formula; symmetry; system; method; remark; result
bare Ru(0001); -; "C atom (in C14H17Ru; bonded to H, 2 C and Ru; one of 5 alike) of the adsorbed product of the step Ru(EtCp)2 → C14H17Ru* + H* (Ru(EtCp)2 dissociates at a C-H bond of an ethyl's CH3), coverage 0.99 per nm²"; r²SCAN ΔSCF on r²SCAN+rVV10 geometries; "its lab check passed, but had no case like this; the product may have lower forms; the hole is probably overscreened in this small cell; a charge-transfer final state, so the main line may lie higher"; core-level C 1s binding energy (from the Fermi level, calibrated to one measured line) 285.39 eV
amorphous SiO2 with 4.1 OH per nm²; -; "C atom (in a molecule with no bond to the surface; bonded to 3 H and Si; one of 3 alike) of intact adsorbed SiMe3(NMe2), coverage 0.69 per nm²"; HSE06 ΔSCF on r²SCAN+rVV10 geometries; "its lab check passed, but had no case like this; one small patch, and a learned potential made the glass; the surface is metastable, as it has a lower form"; core-level C 1s binding energy (from the vacuum level of the adsorbate-free surface, calibrated to one measured line) 289.45 eV
a 5-layer stack of WSe2 in AbA BcB CbC BaB AcA stacking; -; sites lettered from the bottom, anions in capitals; HSE06 on r²SCAN+rVV10 geometries; not checked against measurements; "conduction band minimum relative to the vacuum above (at 0.53 of the way from Γ to K) -3.692 eV; share of the conduction band minimum on layer 1 from the bottom 15 %; share of the conduction band minimum on layer 2 from the bottom 34 %; share of the conduction band minimum on layer 3 from the bottom 35 %; share of the conduction band minimum on layer 4 from the bottom 14 %; share of the conduction band minimum on layer 5 from the bottom 3 %"
gas-phase dissociative electron attachment e⁻ + Ti(OEt)3 → Ti(OEt)2 + OEt⁻; -; -; ωB97M-V//ωB97X-D3(BJ); not checked against measurements; thermochemical threshold energy at 0 K 2.99 eV
wurtzite Al0.83Sc0.17N with 4.17% Y on the cation sublattice; -; stress-free, Al38Sc8Y2N48 SQS supercell, one configuration; DFT-HSE06; not checked against measurements; "lattice constant a 3.210 Å; lattice constant c 5.028 Å"
clean α-Al2O3(0001); -; "surface Al atom (bonded to 3 O, and to F of the adsorbate; 0.2 Å above the adsorbate-free surface's top heavy atom; one of 2 alike) beside intact adsorbed hexafluoroacetylacetone (enol), adsorbed at an areal density of 0.73/nm²"; PBEsol ΔSCF on r²SCAN+rVV10 geometries; "its lab check passed, but had no case like this; its calibration, in a metal, may not carry over; at best metastable, as a reacted form is lower; a bond of the surface opens"; core-level Al 2p3/2 binding energy (from the vacuum level of the adsorbate-free surface, calibrated to one measured line) 78.87 eV
bare Si(001)-2×1 surface; -; "reaction BH3(g) → BH2* + H* (dissociative adsorption; BH2 goes to the C atom and H to the Si atom) at the two atoms of one dimer (bare Si and bare C), 2.36 nm² surface cell"; r²SCAN+rVV10; not checked against measurements; reaction energy (from the separated reactants to the product) -2.59 eV
gas-phase reaction Pt(CO)4 → Pt(CO)3 + CO; -; -; a collision-limit estimate on ωB97M(2)//PBE0-D3(BJ); "not checked against measurements; at the collision or kT/h limit"; log10 of an upper bound on the high-pressure rate constant in s⁻¹ (400 °C) 13.1
a-InGaZnO4 (cooling rate 3 K/ps); -; "O atom (bonded to 1 In, 2 Ga and 1 Zn; to 1 In, 1 Ga and 1 Zn without the defect; 2.60 Å from the defect) at an O vacancy holding one H (charge +1; as H on metal; the missing O was bonded to 3 Ga; nearest metals Ga at 1.6 Å, Ga at 2.1 Å, Ga at 2.7 Å, Ga at 2.8 Å and In at 3.3 Å)"; DFT-r2SCAN; "such values missed their lab check; a learned potential made the glass; includes a lasting rearrangement of the glass"; "quadrupole coupling C_Q of ¹⁷O 3.96 MHz; field-gradient asymmetry η 0.55"
gaseous MoH2Cl3; -; name: trichlorodihydridomolybdenum; ωB97X-D3(BJ); -; "largest Cl-Mo-H angle 126 degrees; H-Mo-H angle 48 degrees"
the gas-phase ion-pair formation e⁻ + Ni(allyl)2 → Ni(allyl)⁺ + allyl⁻ + e⁻; -; -; r²SCAN-D4//ωB97X-D3(BJ); not checked against measurements; thermochemical threshold energy at 0 K 9.93 eV
breakdown of Mo(PF2)(PF3)3 already adsorbed on molybdenum (110) into Mo(PF3)3* and PF2*; -; -; rev-vdW-DF2; -; "Mo-P distance in the transition state (breaking bond) 3.77 Å; magnitude of the transition state's imaginary frequency (rigid slab) 22 cm-1; net Bader charge on the adsorbate in the transition state -1.42 e; zero-point correction to the forward barrier -0.03 eV"
gas-phase Si2H6 activation by Co(CO)3 through oxidative addition to yield Co(SiH3)2(CO)3; -; -; PW6B95-D3(BJ)//ωB97X-D3(BJ); the same calculation in ωB97M-V missed its lab check on activation energies; activation enthalpy at 298 K (from separated reactants, doublet path) -25.1 kJ/mol
bare Ir(111); -; "W atom (in C4O4W; bonded to 4 C, and to 3 Ir of the surface) of the adsorbed product of the step W(CO)5* → W(CO)4* + CO* (earlier: W(CO)6 dissociates at its bond to CO), coverage 0.98 per nm²"; RPBE ΔSCF on r²SCAN+rVV10 geometries; "its lab check passed, but had no case like this; its calibration, in a metal, may not carry over; the product may have lower forms; less sure for a transition metal in a compound"; core-level W 4f7/2 binding energy (from the Fermi level, calibrated to one measured line) 30.98 eV
clean m-HfO2(-111); -; ligand transfer O* + BF3 → O-BF2* + F*, which hands F to a top Hf atom (originally bonded to 6 O), 1.31 nm² surface cell; transition-state theory on RPBE//r²SCAN+rVV10; "not checked against measurements; a higher saddle may lie on the way; the saddle covers only a later part of the step"; "log10 of the rate constant of crossing the barrier in s⁻¹ (from the adsorbed state, 150 °C) 9.8; log10 of the rate constant of crossing the barrier in s⁻¹ (from the adsorbed state, 250 °C) 10.5; log10 of the rate constant of crossing the barrier in s⁻¹ (from the adsorbed state, 350 °C) 11.0"
CuAl; C2/m; Cu on Al's site paired with one Al vacancy, cell with β = 125°; RPBE + transition-state theory with r²SCAN vibrations; "the same calculation in r2SCAN missed its lab check on diffusion in compounds; its lowest form is Cu vacancy plus 2 × Cu on Al's site; a lower path may exist"; log10 of the defect's own diffusion coefficient in cm²/s at 300 °C (along a) -12.1